First-principles data

Calculations on a sheet of MgS2C2O6F6 (R-3) (1 layer) with r2SCAN+D3(BJ) yield an electron affinity of 0.59 eV.
Calculations on a sheet of MoSeTe (P63mc) (2 layers) with sX-LDA (remark: doubtful) yield an electron affinity of 5.19 eV.
Calculations on the As2 Sn2 Sr1(11$\bar{2}$0) surface (R$\bar{3}$m) (8.4 Å thick film) with r2SCAN yield an electron affinity of 3.58 eV.
Calculations on a sheet of MgNi3F8 (R-3m) (2 layers) with OFR2 yield an electron affinity of 4.95 eV.
With r2SCAN+rVV10, we obtain for the ordered AlP$_{0.5}$As$_{0.25}$Sb$_{0.25}$(11$\bar{2}$0) surface (P3m1) (8.0 Å thick film) an electron affinity of 3.86 eV.
Calculations on the ordered Cs$_{0.2}$Rb$_{0.8}$Br(110) surface (I4/mmm) (3.5 Å thick film) with r2SCAN yield an electron affinity of 0.99 eV.
With HSE06, we obtain for the (11-20) surface of ScAlN2 (P3m1) (6.6 Å film) an electron affinity of 1.82 eV.
Calculations on a sheet of CdSbO2F (P21/m) (2 layers) with LDA yield an electron affinity of 4.38 eV.
With SOGGA, we obtain for the (100) surface of Ga3Al2Sb5 (C2) (19.4 Å film) an electron affinity of 4.15 eV.
Calculations on the Pb1 Te4 Y2(001) surface (C2/m) (13.6 Å thick film) with HSE12+SOC yield an electron affinity of 5.00 eV.
Calculations on the (100) surface of Ruddlesden-Popper Sr2TiO4 (I4/mmm) (3.9 Å film) with r2SCAN yield an electron affinity of 0.92 eV.
Calculations on the As1 Ir1 Te1(010) surface (Pca2$_1$) (6.2 Å thick film) with HSE06 yield an electron affinity of 4.09 eV.
Calculations on the F6 Ir1 K1(11$\bar{2}$0) surface (R$\bar{3}$m) (7.6 Å thick film) with r2SCAN yield an electron affinity of 7.01 eV.
Calculations on the Cs1 O3 V1(010) surface (Pbcm) (6.1 Å thick film) with LDA yield an electron affinity of 3.04 eV.
With BEEF-vdW, we obtain for the H1 Na1 Sb2 Sr3(010) surface (Immm) (12.2 Å thick film) an electron affinity of 2.79 eV.
Calculations on the Be1 Cd3 S2 Te2(11$\bar{2}$0) surface (R3m) (4.2 Å thick film) with r2SCAN yield an electron affinity of 3.36 eV.